Calculations on Sr₃(BO₃)P in P6₃/mmc, hexagonal with r2SCAN meta-GGA yield an electrons per atom (filled shells, B 2p) of 1.0, a band centre from the valence band top (filled shells, B 2p) of -5.70 eV, an electrons per atom (filled shells, P 3p) of 4.9, a band centre from the valence band top (filled shells, P 3p) of -0.56 eV, an electrons per atom (filled shells, O 2p) of 5.1 and a band centre from the valence band top (filled shells, O 2p) of -4.14 eV. With r2SCAN meta-GGA, we obtain for La₂Pt₃Al₄Si in P-4m2, tetragonal an electrons per atom (filled shells, La 5d) of 2.1, a band centre from the Fermi level (filled shells, La 5d) of -2.54 eV, an electrons per atom (filled shells, La 4f) of 0.2, a band centre from the Fermi level (filled shells, La 4f) of -2.02 eV, an electrons per atom (filled shells, Pt 5d) of 9.0 and a band centre from the Fermi level (filled shells, Pt 5d) of -3.73 eV. Calculations on Sc₂Fe₂Ga₂C in C2/m, monoclinic with r2SCAN meta-GGA yield an electrons per atom (filled shells, Sc 3d) of 1.8, a band centre from the Fermi level (filled shells, Sc 3d) of -2.21 eV, an electrons per atom (filled shells, Fe 3d) of 6.7, a band centre from the Fermi level (filled shells, Fe 3d) of -2.63 eV, an electrons per atom (filled shells, Ga 4s) of 1.2 and a band centre from the Fermi level (filled shells, Ga 4s) of -6.82 eV. With r2SCAN meta-GGA, we obtain for Au5InGe in P4/mmm an electrons per atom (filled shells, Au 5d) of 9.7, a band centre from the Fermi level (filled shells, Au 5d) of -4.77 eV, an electrons per atom (filled shells, In 5s) of 1.4, a band centre from the Fermi level (filled shells, In 5s) of -6.21 eV, an electrons per atom (filled shells, In 5p) of 2.4 and a band centre from the Fermi level (filled shells, In 5p) of -4.09 eV. Calculations on Sr4Hf3TiO12 in P-1 with r2SCAN meta-GGA yield an electrons per atom (filled shells, Hf 5d) of 1.8, a band centre from the valence band top (filled shells, Hf 5d) of -2.83 eV, an electrons per atom (filled shells, Ti 3d) of 2.0, a band centre from the valence band top (filled shells, Ti 3d) of -2.85 eV, an electrons per atom (filled shells, O 2p) of 5.1 and a band centre from the valence band top (filled shells, O 2p) of -1.78 eV. With r2SCAN+U, we obtain for SrLaTi2O6 in Pc an electrons per atom (filled shells, O 2p) of 5.0 and a band centre from the valence band top (filled shells, O 2p) of -5.02 eV. With r2SCAN meta-GGA, we obtain for Sc₃CoNi₂ in Cmmm, orthorhombic an electrons per atom (filled shells, Sc 3d) of 2.0, a band centre from the Fermi level (filled shells, Sc 3d) of -2.10 eV, an electrons per atom (filled shells, Co 3d) of 7.9, a band centre from the Fermi level (filled shells, Co 3d) of -2.06 eV, an electrons per atom (filled shells, Ni 3d) of 8.9 and a band centre from the Fermi level (filled shells, Ni 3d) of -2.19 eV. With r2SCAN meta-GGA, we obtain for Y₃Ru₃Ga₈ in Immm, orthorhombic an electrons per atom (filled shells, Y 4d) of 2.0, a band centre from the Fermi level (filled shells, Y 4d) of -2.47 eV, an electrons per atom (filled shells, Ru 4d) of 7.4, a band centre from the Fermi level (filled shells, Ru 4d) of -2.09 eV, an electrons per atom (filled shells, Ga 4s) of 1.0 and a band centre from the Fermi level (filled shells, Ga 4s) of -6.91 eV. With r2SCAN+U, we obtain for Ni₃Se₄O₁₀Cl₂ in C2/m, monoclinic an electrons per atom (filled shells, O 2p) of 4.8 and a band centre from the valence band top (filled shells, O 2p) of -3.10 eV. With r2SCAN+rVV10, we obtain for KPdPS4 in I4/mcm an electrons per atom (filled shells, K 3p) of 6.0, a band centre from the valence band top (filled shells, K 3p) of -12.96 eV, an electrons per atom (filled shells, Pd 4d) of 8.9, a band centre from the valence band top (filled shells, Pd 4d) of -2.07 eV, an electrons per atom (filled shells, P 3p) of 2.8 and an electrons per atom (filled shells, S 3p) of 4.6. With r2SCAN+U, we obtain for Zn₂VO(PO₄)₂ in I4cm, tetragonal an electrons per atom (filled shells, O 2p) of 5.1 and a band centre from the valence band top (filled shells, O 2p) of -4.02 eV. With r2SCAN+rVV10, we obtain for C₁₆H₁₄N₂O₃ in P-1, triclinic an electrons per atom (filled shells, N 2p) of 3.6 and a band centre from the valence band top (filled shells, N 2p) of -4.87 eV. Calculations on La₄RuCd in F-43m, cubic with r2SCAN meta-GGA yield an electrons per atom (filled shells, La 5d) of 2.3, a band centre from the Fermi level (filled shells, La 5d) of -1.39 eV, an electrons per atom (filled shells, La 4f) of 0.2, a band centre from the Fermi level (filled shells, La 4f) of -1.28 eV, an electrons per atom (filled shells, Ru 4d) of 7.4 and a band centre from the Fermi level (filled shells, Ru 4d) of -2.07 eV. Calculations on LiTiCoSi in F-43m, cubic with r2SCAN meta-GGA yield an electrons per atom (filled shells, Ti 3d) of 3.1, a band centre from the valence band top (filled shells, Ti 3d) of -1.58 eV, an electrons per atom (filled shells, Co 3d) of 8.0, a band centre from the valence band top (filled shells, Co 3d) of -1.55 eV, an electrons per atom (filled shells, Si 3p) of 3.5 and a band centre from the valence band top (filled shells, Si 3p) of -3.10 eV. With r2SCAN meta-GGA, we obtain for Rh2MnSb in I4/mmm an electrons per atom (filled shells, Sb 5p) of 3.4 and a band centre from the Fermi level (filled shells, Sb 5p) of -5.24 eV. Calculations on AmIF in P4/nmm with r2SCAN+rVV10 yield an electrons per atom (filled shells, Am 6d) of 0.9, a band centre from the valence band top (filled shells, Am 6d) of -5.49 eV, an electrons per atom (filled shells, Am 5f) of 7.0, a band centre from the valence band top (filled shells, Am 5f) of -0.14 eV, an electrons per atom (filled shells, I 5p) of 5.2 and a band centre from the valence band top (filled shells, I 5p) of -4.15 eV. Calculations on Sc₆Co₂Ge in Immm, orthorhombic with r2SCAN meta-GGA yield an electrons per atom (filled shells, Sc 3d) of 1.9, a band centre from the Fermi level (filled shells, Sc 3d) of -1.51 eV, an electrons per atom (filled shells, Co 3d) of 8.0, a band centre from the Fermi level (filled shells, Co 3d) of -1.78 eV, an electrons per atom (filled shells, Ge 4s) of 1.5 and a band centre from the Fermi level (filled shells, Ge 4s) of -8.81 eV. With r2SCAN+rVV10, we obtain for La₂YMgTe₅ in Cmc2₁, orthorhombic an electrons per atom (filled shells, Te 5p) of 4.7 and a band centre from the Fermi level (filled shells, Te 5p) of -3.90 eV. With r2SCAN+U, we obtain for K₂MnPO₃F₄ in P2₁/c, monoclinic an electrons per atom (filled shells, O 2p) of 5.1, a band centre from the valence band top (filled shells, O 2p) of -3.26 eV, an electrons per atom (filled shells, F 2p) of 5.7 and a band centre from the valence band top (filled shells, F 2p) of -3.94 eV. Calculations on Tl₂SrPuSe₄ in P2/m, monoclinic with r2SCAN+rVV10 yield an electrons per atom (filled shells, Tl 6s) of 1.9, a band centre from the valence band top (filled shells, Tl 6s) of -4.49 eV, an electrons per atom (filled shells, Tl 6p) of 0.9, an electrons per atom (filled shells, Pu 6d) of 2.3, an electrons per atom (filled shells, Pu 5f) of 5.1 and a band centre from the valence band top (filled shells, Pu 5f) of -1.61 eV. With r2SCAN+rVV10, we obtain for C₁₁H₁₆BNO₄ in P2₁, monoclinic an electrons per atom (filled shells, C 2p) of 2.8, a band centre from the valence band top (filled shells, C 2p) of -4.13 eV, an electrons per atom (filled shells, H 1s) of 0.6, a band centre from the valence band top (filled shells, H 1s) of -5.26 eV, an electrons per atom (filled shells, B 2p) of 1.3 and a band centre from the valence band top (filled shells, B 2p) of -4.19 eV. With r2SCAN+rVV10, we obtain for Cs2AtBr7 in I4/mmm an electrons per atom (filled shells, Cs 5p) of 6.0, a band centre from the valence band top (filled shells, Cs 5p) of -8.01 eV, an electrons per atom (filled shells, At 6p) of 4.0, an electrons per atom (filled shells, Br 4p) of 5.3 and a band centre from the valence band top (filled shells, Br 4p) of -2.20 eV. With r2SCAN+rVV10, we obtain for La5Si2Sb2 in Cmce an electrons per atom (filled shells, La 5d) of 2.1, a band centre from the Fermi level (filled shells, La 5d) of -2.00 eV, an electrons per atom (filled shells, La 4f) of 0.1, a band centre from the Fermi level (filled shells, La 4f) of -1.59 eV, an electrons per atom (filled shells, Si 3p) of 2.9 and a band centre from the Fermi level (filled shells, Si 3p) of -2.02 eV. Calculations on K₃WF₈ in Cmc2₁, orthorhombic with r2SCAN+U yield an electrons per atom (filled shells, K 3p) of 6.0, a band centre from the valence band top (filled shells, K 3p) of -11.74 eV, an electrons per atom (filled shells, W 5d) of 2.9, a band centre from the valence band top (filled shells, W 5d) of -5.67 eV, an electrons per atom (filled shells, F 2p) of 5.6 and a band centre from the valence band top (filled shells, F 2p) of -4.43 eV. With r2SCAN+U, we obtain for VW₃(PO₄)₆ in P1, triclinic an electrons per atom (filled shells, V 3d) of 3.0, a band centre from the valence band top (filled shells, V 3d) of -2.28 eV, an electrons per atom (filled shells, W 5d) of 3.2, a band centre from the valence band top (filled shells, W 5d) of -5.94 eV, an electrons per atom (filled shells, P 3p) of 1.0 and a band centre from the valence band top (filled shells, P 3p) of -7.18 eV. Calculations on CsAs₄F₁₃ in I-4, tetragonal with r2SCAN meta-GGA yield an electrons per atom (filled shells, F 2p) of 5.6 and a band centre from the valence band top (filled shells, F 2p) of -3.20 eV. Calculations on Li₇Ni₅O₁₂ in C2, monoclinic with r2SCAN+U yield an electrons per atom (filled shells, Ni 3d) of 8.0, a band centre from the valence band top (filled shells, Ni 3d) of -3.90 eV, an electrons per atom (filled shells, O 2p) of 5.1 and a band centre from the valence band top (filled shells, O 2p) of -3.37 eV. With r2SCAN meta-GGA, we obtain for YCo₂BP in I4mm, tetragonal an electrons per atom (filled shells, P 3p) of 3.7 and a band centre from the Fermi level (filled shells, P 3p) of -4.90 eV. Calculations on SrAgScSe₃ in C2/m, monoclinic with r2SCAN meta-GGA yield an electrons per atom (filled shells, Ag 4d) of 9.8, a band centre from the valence band top (filled shells, Ag 4d) of -3.92 eV, an electrons per atom (filled shells, Sc 3d) of 1.6, an electrons per atom (filled shells, Se 4p) of 5.0 and a band centre from the valence band top (filled shells, Se 4p) of -2.91 eV. With r2SCAN meta-GGA, we obtain for HfReSi₂ in Pbam, orthorhombic an electrons per atom (filled shells, Hf 5d) of 3.2, a band centre from the Fermi level (filled shells, Hf 5d) of -3.25 eV, an electrons per atom (filled shells, Re 5d) of 6.2, a band centre from the Fermi level (filled shells, Re 5d) of -3.28 eV, an electrons per atom (filled shells, Si 3p) of 2.8 and a band centre from the Fermi level (filled shells, Si 3p) of -4.31 eV. With r2SCAN meta-GGA, we obtain for CrSbTe in P2₁3, cubic an electrons per atom (filled shells, Te 5s) of 1.8, a band centre from the valence band top (filled shells, Te 5s) of -11.28 eV, an electrons per atom (filled shells, Te 5p) of 4.3 and a band centre from the valence band top (filled shells, Te 5p) of -2.90 eV. Calculations on V₅Ru₂Ir in I4/mmm, tetragonal with r2SCAN meta-GGA yield an electrons per atom (filled shells, V 3d) of 3.9, a band centre from the Fermi level (filled shells, V 3d) of -2.35 eV, an electrons per atom (filled shells, Ru 4d) of 7.3, a band centre from the Fermi level (filled shells, Ru 4d) of -3.54 eV, an electrons per atom (filled shells, Ir 5d) of 7.8 and a band centre from the Fermi level (filled shells, Ir 5d) of -4.47 eV.